Calculated properties

| formula | system | theory | remark | energy with the rutile phase taken as zero [meV per formula unit] |
|---|---|---|---|---|
| α-PbO2-type TiO2 with 3 V for Ti and 1 Li for Ti in 16 formula units | lowest arrangement found, stress-free | GGA-PBEsol | the same calculation in r2SCAN+rVV10 missed its lab check; these methods wrongly put other TiO2 phases below rutile; the α-PbO2-type cell's phonons weren't tested | -14.8 |
| anatase-type TiO2 containing 1 oxygen vacancy and 2 Ti-site Nd for every 16 formula units | lowest in energy of the arrangements tried, cell shape and volume relaxed | LDA | the same calculation in r2SCAN+rVV10 missed its lab check; the rutile cell is partly reconstructed; the rutile cell can't hold a distortion that may lower it; the anatase cell is partly reconstructed; these methods wrongly put other TiO2 phases below rutile | -50.2 |
| anatase-phase TiO2 in which 1 Be and 2 Sb replace Ti atoms in a cell of 16 formula units | lowest in energy of the arrangements tried, cell shape and volume relaxed | LDA | the same calculation in r2SCAN+rVV10 missed its lab check; the rutile cell is partly reconstructed; the rutile cell can't hold a distortion that may lower it; these methods wrongly put other TiO2 phases below rutile | 36.9 |
| α-PbO2-type TiO2 with 1 C for Ti in 16 formula units | stress-free | r²SCAN+rVV10 | this method missed its lab check; these methods wrongly put other TiO2 phases below rutile; the α-PbO2-type cell's phonons weren't tested | -9.1 |